Calculated properties

MgLa2N in #74 / r2SCAN+rVV10 / absolute value of the nuclear quadrupole coupling constant of nitrogen: 0.790 MHz / highest N NQR frequency: 0.712 MHz
Fe4VGe in #12 / r²SCAN / net magnetic moment μ: 1.37 μB/atom
RbKSiS3 in C2/m / r2SCAN+rVV10 / average atomic basin volume of rubidium from Bader analysis: 28.5 Å^3 / average atomic basin volume of potassium from Bader analysis: 21.5 Å^3 / average atomic basin volume of silicon from Bader analysis: 6.0 Å^3 / average atomic basin volume of sulfur from Bader analysis: 36.7 Å^3
Zr2UK2Se6 in #12 / r2SCAN+rVV10 / calculated band gap in the presence of spin-orbit coupling: 0.00 eV
Bi2Ag5Br12 in #2 / r2SCAN+rVV10 / N(EF) including spin-orbit coupling: 0.23 per eV per atom
PtRhNb6 in #200 / r²SCAN / bulk modulus B: 215 GPa
VCr3GaTe8 in #160 / r2SCAN+rVV10 / ρλ product along the least favorable axis: 467 ×10⁻¹⁶ Ω m² / transport spin polarization: 32 %
Al3Cu2Ca3 in #62 / r²SCAN / Fermi-level DOS projected onto Ca 3d orbitals (per eV per Ca atom): 0.47 / Fermi-level DOS projected onto Cu 3d orbitals (per eV per Cu atom): 0.10 / Fermi-level DOS projected onto Al 3p orbitals (per eV per Al atom): 0.74